r2SCAN with HSE06 band edges predicts that a Cd self-interstitial (Cd<sub>i</sub>) in C1 Cd1 N2 in R-3m, no. 166 (remark: further charges may be stable) has a classical barrier height E<sub>b</sub> for radiationless electron capture at defect charge +2 of 0.21 eV.

r2SCAN+U predicts that As1 Cu1 Ir1 O6 in C2/c, no. 15 has an electric field gradient V<sub>zz</sub> at Ir of 8.80 ×10²¹ V/m² and a η<sub>Q</sub>(Ir) of 0.26.

DFT-r2SCAN predicts that Bi1 O9 P3 in P2<sub>1</sub>/c, no. 14 (at T = 600 K) has a four-phonon percentage of the total scattering rate of heat-carrying phonons of 12 and a percentage of lattice thermal conductivity from wave-like tunnelling of 39.

DFT-r2SCAN predicts that La2Pt2In in Cmmm has an electric field gradient V<sub>zz</sub> at Pt of 37.4 ×10²¹ V/m² and a η<sub>Q</sub>(Pt) of 0.97.

r2SCAN+rVV10 and r2SCAN predicts that Ag1 Cu1 Ga2 Se2 Te2 in C2, no. 5 has a polaronic hole mass of 0.64 m0.

DFT-r2SCAN predicts that La1 O6 Ru1 Sb1 in P312, no. 149 has a hole mass of 9.5 m0, a hole density-of-states effective mass of 11 m0 and a hole effective density of states (Nv) at 300 K of 8.7e+20 per cm³.

HSE06 with spin–orbit coupling gives holes in Ba3 N2 Sb2 Sr3 in P6<sub>3</sub>/mmc, no. 194 a Seebeck coefficient at 600 K and a carrier concentration of 1e+21 cm⁻³ of 54 μV/K.

r2SCAN+rVV10 gives C<sub>14</sub>H<sub>24</sub>AuKN<sub>2</sub>O<sub>6</sub>S<sub>2</sub> in P-1, no. 2 an electric field gradient V<sub>zz</sub> at Au of -54.1 ×10²¹ V/m² and a η<sub>Q</sub>(Au) of 0.37.

r2SCAN+rVV10 shifted to the HSE06 gap predicts that Cs2 Rh1 S4 V1 in Fddd, no. 70 has a direct absorption onset at α = 10 μm⁻¹ of 2.81 eV and a 589 nm absorption coefficient due to k-conserving transitions of 1.9 per μm.

HSE06 with spin–orbit coupling predicts that K4 P2 Zn1 in R-3m, no. 166 has an undoped thermopower S at 900 K with relaxation time inversely proportional to the DOS of -879 μV/K.

r2SCAN with spin–orbit coupling gives La2 Ni1 P3 Rh4 in P-4m2, no. 115 an anisotropy constant K of -0.081 MJ/m³ and a magnetocrystalline anisotropy (MCA) of -0.086 meV per magnetic atom.

DFT-r2SCAN predicts that B1 Ir2 Rh4 Zr2 in I4/mmm, no. 139 has an electric field gradient V<sub>zz</sub> at Ir of -11.7 ×10²¹ V/m², a η<sub>Q</sub>(Ir) of 0.00, a magnitude of the Ir quadrupole coupling constant of 231 MHz, a highest ν<sub>NQR</sub>(Ir) of 116 MHz and an electric field gradient V<sub>zz</sub> at B of -0.38 ×10²¹ V/m².

HSE06 with spin–orbit coupling predicts that electrons in F2 S3 Sn1 Sr2 in Pnma, no. 62 has a Seebeck coefficient at 600 K and a carrier concentration of 1e+18 cm⁻³ of -558 μV/K, a Seebeck coefficient at 600 K and a carrier concentration of 1e+19 cm⁻³ of -362 μV/K, a Seebeck coefficient at 600 K and a carrier concentration of 1e+20 cm⁻³ of -181 μV/K and a Seebeck coefficient at 600 K and a carrier concentration of 1e+21 cm⁻³ of -55 μV/K.

r2SCAN with HSE06 band edges predicts that Cl incorporated on the O sublattice (ClO) in Ba5 O9 Pt2 in P321, no. 150 (Wyckoff site 6g, x = 0.18, y = 0.49, z = 0.03, growth conditions minimizing the defect's E<sub>form</sub>) has a formation energy (E<sub>F</sub> = E<sub>g</sub>/2) of 2.10 eV.

r2SCAN+rVV10 and r2SCAN gives Sb2TeS2 in C2/m a polaronic electron mass of 0.59 m0.

DFT-r2SCAN predicts that Ni2 O4 Pd1 in Cmmm, no. 65 has a Néel temperature T<sub>N</sub> of 334 K, a mean-field ordering temperature of 454 K, a Curie–Weiss temperature of -443 K, a spin-wave bandwidth of 137 meV and a maximum magnon velocity v<sub>max</sub> of 49 km s⁻¹.

r2SCAN+rVV10 predicts that a vertical ZnPS<sub>3</sub>/GaS heterostructure of monolayers has an interface dipole of -0.018 eV.

DFT-r2SCAN predicts that In2CrF4 in P2/m has a Curie–Weiss temperature of 3.2 K.

DFT-r2SCAN predicts that N12 O1 P6 Zn4 in I-43m, no. 217 (at T = 300 K) has a κ<sub>ph</sub> of 29 W m-1 K-1, a phonon thermal conductivity κ<sub>ph</sub> in grains of size 100 nm of 8.7 W m-1 K-1 and a lattice thermal diffusivity α<sub>L</sub> of 13 mm²/s.

DD-RSH-CAM predicts that an interstitial H atom (H<sub>i</sub>) in Mg2 N3 V1 in Cmc2<sub>1</sub>, no. 36 has an E(1+/0) - E<sub>VBM</sub> of 2.05 eV and an E<sub>CBM</sub> - E(1+/0) of 1.69 eV.

r2SCAN with spin–orbit coupling gives Ge1 Mn1 Ni4 in C2/m, no. 12 an orbital magnetic moment of manganese with spins along the b axis of 0.017 μB and a m<sub>L</sub>(Mn) with the spin axis along [0.28 0 1] of 0.018 μB.

DFT-r2SCAN gives Co1 Mn1 Nb1 Pt1 in Pmmm, no. 47 an electric field gradient V<sub>zz</sub> at Pt of -0.15 ×10²¹ V/m² and a η<sub>Q</sub>(Pt) of 0.32.

DFT-HSE06 gives a vacant As site (VAs) in As4 Be1 Ge2 Zn1 in I-4, no. 82 an E(1+/0) - E<sub>VBM</sub> of 0.20 eV, an E<sub>CBM</sub> - E(1+/0) of 1.11 eV, an E(0/1−) - E<sub>VBM</sub> of 0.50 eV and an E<sub>CBM</sub> - E(0/1−) of 0.80 eV.

DFT-r2SCAN predicts that Cu4 Pd1 Sb3 Sr2 in P-4m2, no. 115 has a shear modulus of 20.7 GPa, a modulus of elasticity of 56.9 GPa, a Poisson's ratio (μ) of 0.37 and a universal anisotropic index of 1.4.